1. monoclinic Hf₂Nb₄C₃ (space group C2/m, #12): DFT (PBEsol) formation energy -0.60 eV per atom
2. hexagonal Ti₆ZnAs₂ (space group P6̄2m, #189): r²SCAN+D3(BJ) formation energy -0.70 eV per atom
3. orthorhombic Ca₂Fe₂P₂CN (space group Imma, #74): r²SCAN+rVV10 formation energy -0.69 eV per atom
4. triclinic Lu₃Sc₃Se₄S₄ (space group P1̄, #2): MS1 (remark: doubtful: it includes the strain energy of another functional's geometry) formation energy -1.95 eV per atom
5. trigonal Ba₆NiCu (space group P3̄1c, #163): hybrid DFT (HSE06) (remark: doubtful: it includes the strain energy of another functional's geometry) formation energy 0.00 eV per atom
6. TaNbPd12Zn2 (space group I4/mmm): PET-MAD-S 1.6 (machine-learned potential) formation energy -0.50 eV per atom
7. monoclinic Hf₃Zr₂Ti₂N₇ (space group C2/m, #12): DFT-LDA (remark: doubtful: it includes the strain energy of another functional's geometry) formation energy -2.15 eV per atom
8. trigonal La₉CoNi₂Bi₃ (space group P3̄m1, #164): N12 (remark: doubtful: it includes the strain energy of another functional's geometry) formation energy -0.44 eV per atom